DFT results

We ran r²SCAN on Fe2CoAl (Pmmm, No. 47) and found that its iron 3d density of states at the Fermi energy per eV per iron atom is 0.60, its cobalt 3d density of states at the Fermi energy per eV per cobalt atom is 0.76 and its aluminum 3p density of states at the Fermi energy per eV per aluminum atom is 0.21.